{"compound": "tetragonal La2Ag2O2TeSe", "space_group": "P4mm, tetragonal", "system": "substitutional F on the O site, growth conditions most conducive to defect formation", "method": "r2SCAN with HSE06 band edges", "formation energy E_f of the defect with charge +1 for a Fermi level at the top of the valence band [eV]": -0.44}
{"compound": "monoclinic KFeCr2O7(O2)", "space_group": "P21/m, monoclinic", "method": "r2SCAN + spin-orbit coupling", "magnetocrystalline anisotropy K [MJ/m³]": 0.078, "magneto-crystalline anisotropy energy E_MCA [meV per magnetic atom]": 0.096, "μ₀H_K [T]": 0.66, "dimensionless magnetic hardness (κ)": 1.05, "theoretical limit of the magnetic energy product (BH)_max [kJ/m³]": 18}
{"compound": "rhombohedral SrNi2(AsO4)2", "space_group": "R-3, rhombohedral", "system": "calculated at 300 K", "method": "r2SCAN+U", "heat-capacity-weighted anharmonic phonon linewidth as a percentage of frequency": 3.7}
{"compound": "monoclinic KNiCoF6", "space_group": "C2, monoclinic", "method": "r2SCAN+U", "magnitude of the Ni quadrupole coupling constant [MHz]": 3.12, "highest Ni NQR frequency [MHz]": 1.59, "Vzz at the Co nucleus [×10²¹ V/m²]": 22.3, "ηQ(Co)": 0.38, "magnitude of the Co quadrupole coupling constant [MHz]": 226, "highest Co NQR frequency [MHz]": 47.7}